PtGe2 contact on SiGe(001) by r²SCAN with HSE06 band edges -> n-SBH 0.867 eV, p-SBH 0.168 eV
hexagonal VB2(10-11) contact to rhombohedral Ba2NF(10-14) by r²SCAN+rVV10 with HSE06 band edges (remark: this method failed a lab check: a barrier's change between two metals on one substrate) -> n-SBH 0.866 eV, p-SBH 0.973 eV